First-principles data

* amorphous 44.9Nb₂O₅-33.3TiO₂-21.7ZrO₂ (mol%): r2SCAN+rVV10 (remark: a learned potential made the glass) Cahill-Pohl minimum thermal conductivity at 300 K 0.93 W/(m K), Cahill-Pohl minimum thermal conductivity at high temperature 1.0 W/(m K), longitudinal speed of sound 5.02 km/s, transverse speed of sound 2.74 km/s
* amorphous Sn79Al21 oxide: r2SCAN+rVV10 (remark: a learned potential made the glass) Cahill-Pohl minimum thermal conductivity at 300 K 1.0 W/(m K), Cahill-Pohl minimum thermal conductivity at high temperature 1.2 W/(m K), longitudinal speed of sound 5.47 km/s, transverse speed of sound 2.84 km/s
* amorphous Si71Ge15Al14 oxide: r2SCAN+rVV10 (remark: a learned potential made the glass) Cahill-Pohl minimum thermal conductivity at 300 K 0.95 W/(m K), Cahill-Pohl minimum thermal conductivity at high temperature 1.1 W/(m K), longitudinal speed of sound 5.35 km/s, transverse speed of sound 3.13 km/s
* amorphous Ge42Sb23Se35: r2SCAN+rVV10 (remark: a learned potential made the glass; its conductivities tend to be high) Cahill-Pohl minimum thermal conductivity at 300 K 0.37 W/(m K), Cahill-Pohl minimum thermal conductivity at high temperature 0.38 W/(m K), longitudinal speed of sound 2.93 km/s, transverse speed of sound 1.66 km/s
* amorphous 65In₂O₃-35Ga₂O₃ (mol%): r2SCAN+rVV10 (remark: a learned potential made the glass) Cahill-Pohl minimum thermal conductivity at 300 K 0.92 W/(m K), Cahill-Pohl minimum thermal conductivity at high temperature 1.0 W/(m K), longitudinal speed of sound 4.95 km/s, transverse speed of sound 2.54 km/s
* amorphous Si₀.₇₈Al₀.₂₂O₀.₄₅₁N₀.₉₅₉: r2SCAN+rVV10 (remark: a learned potential made the glass) Cahill-Pohl minimum thermal conductivity at 300 K 1.5 W/(m K), Cahill-Pohl minimum thermal conductivity at high temperature 2.2 W/(m K), longitudinal speed of sound 9.14 km/s, transverse speed of sound 5.25 km/s
* amorphous Si₂₅C₄₈H₂₇ (mass density 2.115 g cm⁻³): r2SCAN+rVV10 (remark: a learned potential made the glass) Cahill-Pohl minimum thermal conductivity at 300 K 1.6 W/(m K), Cahill-Pohl minimum thermal conductivity at high temperature 2.3 W/(m K), longitudinal speed of sound 8.69 km/s, transverse speed of sound 5.35 km/s
* amorphous Si₇₃H₂₇ (mass density 1.958 g cm⁻³): r2SCAN+rVV10 (remark: a learned potential made the glass) Cahill-Pohl minimum thermal conductivity at 300 K 0.99 W/(m K), Cahill-Pohl minimum thermal conductivity at high temperature 1.1 W/(m K), longitudinal speed of sound 6.46 km/s, transverse speed of sound 3.76 km/s
* amorphous Si₄₃C₂₁N₂₇H₉ (mass density 2.811 g cm⁻³): r2SCAN+rVV10 (remark: a learned potential made the glass) Cahill-Pohl minimum thermal conductivity at 300 K 1.6 W/(m K), Cahill-Pohl minimum thermal conductivity at high temperature 2.6 W/(m K), longitudinal speed of sound 10.2 km/s, transverse speed of sound 6.25 km/s
* amorphous 85.1SiO₂-14.9P₂O₅ (mol%): r2SCAN+rVV10 (remark: a learned potential made the glass; the cells have voids) Cahill-Pohl minimum thermal conductivity at 300 K 1.0 W/(m K), Cahill-Pohl minimum thermal conductivity at high temperature 1.1 W/(m K), longitudinal speed of sound 5.60 km/s, transverse speed of sound 3.30 km/s
* amorphous Ge₄₆Te₅₄: r2SCAN+rVV10 (remark: a learned potential made the glass; its conductivities tend to be high) Cahill-Pohl minimum thermal conductivity at 300 K 0.31 W/(m K), Cahill-Pohl minimum thermal conductivity at high temperature 0.31 W/(m K), longitudinal speed of sound 2.61 km/s, transverse speed of sound 1.41 km/s
* amorphous Si22Se78: r2SCAN+rVV10 (remark: a learned potential made the glass; its conductivities tend to be high) Cahill-Pohl minimum thermal conductivity at 300 K 0.23 W/(m K), Cahill-Pohl minimum thermal conductivity at high temperature 0.24 W/(m K), longitudinal speed of sound 2.04 km/s, transverse speed of sound 1.10 km/s